Computed values

Crystal; Case; Functional; Remark; Common logarithm of the rate coefficient in s⁻¹ for reaction from the adsorbed state at T = 300 °C; Common logarithm of the rate coefficient in s⁻¹ for reaction from the adsorbed state at T = 400 °C
amorphous SiO2 with 4.1 OH per nm²; reaction O-H* + Si3H8 → O-SiH2(SiH3)* + SiH4 (first ligand exchange), 1.45 nm² cell; transition-state theory on HSE06-D3(BJ)//r²SCAN+rVV10 with a ωB97M-V cluster correction; "r2SCAN+rVV10 missed its lab check on barriers; one patch of a glass that a learned potential made"; -4.8; -2.3